Computed values

crystal; symmetry; case; theory; remark; result
VW intermetallic; #65; (001) biaxial strain, ε_∥ = -4.5%, ε_⊥ = 0; DFT-PBEsol; -; "density of states within about 0.2 eV of the Fermi level 0.778 states/eV per atom; mean Fermi velocity 5.655 10⁵ m/s"
δ-tungsten mononitride; #187; +1.5% uniaxial strain parallel to [11-20]; DFT-PBE; without LO-TO splitting; highest zone-center phonon 460 cm-1
CoTi intermetallic; #221; using the CoGa cell parameters; DFT-PBE; -; magnetic moment 0.3 μB/atom
cadmium carbonate; #167; using the MnCO3 cell parameters; revPBE; -; calculated band gap 3.6 eV
Cu2ClI; #156; -; SevenNet-0 (machine-learned potential); -; volume 24 Å³/atom
chromium arsenide; #194; -; DFT-PBE; -; formation energy -0.2 eV/atom
CdMgCl4 (cadmium magnesium chloride); #82; -; DFT-PBEsol; -; electron effective mass 0.49 m_e
strontium magnesium tungstate; #124; -; DFT-PBEsol; -; energy relative to the I4/m order 99.22 meV/atom
antifluorite Li2S; Fm-3m; -; DFT-PBEsol; -; "lowest optical phonon at the zone centre (negative if imaginary) 338.0 cm⁻¹; mean electronic relative permittivity 3.976; long-wavelength refractive index (mean over directions) 1.994; birefringence (extraordinary less ordinary index) 0.000"
indium monosulfide; -; nanosheet, uniaxial strain ε_yy = -1.6%, y in-plane and ⊥ shortest lattice vector; DFT-HSE06; -; calculated band gap 2.7 eV
Cu2In3; C2/m; -; PBEsol+D3(BJ); doubtful: it includes the strain energy of another functional's geometry; formation energy 0.2 eV/atom
MoS2; -; sheet, +0.75% uniaxial strain along a shortest lattice vector; non-SCC DFTB+LJ (tight binding); -; lowest optical phonon at the zone centre (negative if imaginary) 479.3 cm⁻¹
MnGeS2; #12; (001) biaxial strain, ε_∥ = -1.5%, ε_⊥ = 0; DFT-PBE; -; "largest spin moment on one atom 4.156 μB; energy relative to the unstrained cell 4.493 meV/atom; mean in-plane stress, positive in tension -2.440 GPa"
LaTiPt2 intermetallic; #225; -; DFT-PBEsol; not the ground state; "density of states within about 0.2 eV of the Fermi level 1.313 states/eV per atom; mean Fermi velocity 3.200 10⁵ m/s; spin polarisation near the Fermi level 38.36 %; largest spin moment on one atom 0.811 μB"
Tm2Mn3Zn3Sn3 intermetallic; #38; -; DFT-PBE; 4f levels left out; calculated gap between filled and empty bands at the mesh's k-points, which can be wider than the band gap (0 if under 0.1 eV) 0.00 eV
Ta3NbP4 (tantalum niobium phosphide); #47; -; DFT-PBE; -; "density 9.699 g/cm³; mean distance to the nearest neighbour 2.512 Å; lattice constant a 3.577 Å; lattice constant b 5.075 Å; lattice constant c 7.164 Å; mean distance from the P site to its 6 nearest neighbours 2.534 Å"